## amorphous phase of In-Ga-Zn-O with 4:2:3 cation stoichiometry, O atom (of a hydroxyl; neighbours Zn at 2.02 Å (which has 3 O), Zn at 2.06 Å (5 O), In at 2.29 Å (5 O); H at 0.978 Å; 0.98 Å from the defect) at interstitial H (charge -1; as a hydroxyl; nearest metals Zn at 2.3 Å, Zn at 2.3 Å, Zn at 2.5 Å, In at 2.7 Å and In at 3.1 Å)
LAK ΔSCF on r2SCAN geometries results
remark: a learned potential made the glass; it may ionize in a larger cell; metals trap two of the electrons, and in HSE06 such forms are almost never as stable as charge +1; without the cell's charged background, about 0.2 eV higher per unit of positive charge
core-level O 1s binding-energy shift (relative to its element's mean in the defect-free film): 1.51 eV

## gas-phase electron-impact dissociative ionization e + Os(OH)3 → Os(OH)2⁺ + OH + 2e
B2GP-PLYP-D3(BJ)//ωB97X-D3(BJ) results
remark: not checked against measurements; includes a large, rough spin-orbit shift; a ground state's spin is unsure
thermochemical threshold energy at 0 K: 11.46 eV

## tetragonal Sn4Rh [I4_1/acd], r2SCAN-optimized geometry
r2SCAN with spin–orbit coupling + Boltzmann transport with a constant mean free path results
remark: the same calculation in r2SCAN missed its lab check; a component's sign depends on the scattering that is assumed
ordinary weak-field Hall coefficient at 295 K (negative if electron-like) (field along a): 1.43 ×10⁻¹⁰ m³/C
ordinary weak-field Hall coefficient at 295 K (negative if electron-like) (field along c): -3.30 ×10⁻¹⁰ m³/C
ordinary weak-field Hall coefficient at 295 K (negative if electron-like) (averaged over directions): -0.150 ×10⁻¹⁰ m³/C

## Ti on Hf's site in a stack of orthorhombic Hf0.5Zr0.5O2 between TiN(111) electrodes with 5.6 more O per nm², 3.0 Å from the electrode's outer plane at interface 1, in the orthorhombic Hf0.5Zr0.5O2, at a site bonded to 7 O, 6.3×10¹³ per cm²
HSE06 results
remark: one site in one model; includes a false magnetism of the electrode; far spins add noise; a hybrid's energy for a metal is a doubtful reference; not checked against measurements
formation energy at the electrode's Fermi level (against hcp Ti and hcp Hf): -0.11 eV

## a free-standing (111) film of 5 cation layers cut from cubic P-43m ZrO2, at -1.5% biaxial strain, bare, held to its symmetry
r2SCAN on r2SCAN+rVV10 geometries results
remark: not checked against measurements; keeps its phase only while its symmetry is held
surface energy (mean of both faces, relative to the equally strained crystal): 1.04 J/m2
energy relative to the bulk monoclinic (P21/c) phase without strain: 412.6 meV per cation
vacuum level at the polarization's positive face minus that at its negative face: -0.07 eV

## gas-phase dissociative electron attachment e⁻ + Te(vinyl)Cl → TeCl⁻ + C2H3
PBE0-D3(BJ)//ωB97X-D3(BJ) results
remark: not checked against measurements
thermochemical threshold energy at 0 K: 0.34 eV

## SiIOC(CH3)(CHC(CH3)(O)) adsorbed on Ni/Si-terminated NiSi(111)
rev-vdW-DF2 results
Si-I bond length within the adsorbate: 2.49 Å

## cubic titanium nitride [Fm-3m], freestanding 2.33-nm-thick (100)-oriented thin film, 11-monolayer film, J ∥ [001], 300 K
PBEsol on rescaled r2SCAN geometries results
remark: not checked against measurements
ballistic conductance per width (Fermi level shifted by -0.2 eV): 31.6 G₀/nm
ballistic conductance per width (Fermi level shifted by -0.1 eV): 32.5 G₀/nm
ballistic conductance per width (Fermi level shifted by +0.1 eV): 33.9 G₀/nm
ballistic conductance per width (Fermi level shifted by +0.2 eV): 34.6 G₀/nm